DFT results

| Compound | Symmetry | Case | Theory | Remark | Quadrupolar coupling constant C<sub>Q</sub> of ¹¹⁵In [MHz] | Asymmetry parameter η | Atomic spin population (Voronoi partitioning) [electrons] | Spin-up minus spin-down s occupation in the atom's PAW sphere [electrons] | p-projected spin magnetization within the atom's PAW sphere [electrons] | Atomic d spin population ρ<sub>d</sub> (PAW sphere) [electrons] |
|---|---|---|---|---|---|---|---|---|---|---|
| bixbyite In2O3 | Ia-3 | Ga on In's site next to N on O's site, charge +3, spin 1, on the In site with 6 O at a mean 2.19 Å, about C1 symmetry, nucleus: In with 6 O at 2.09 to 2.44 Å, 3.3 Å from the atom with the most spin | hybrid DFT (HSE06) | the ground state is unsure | 209 | 0.22 | 0.007 | 0.001 | 0.003 | 0.003 |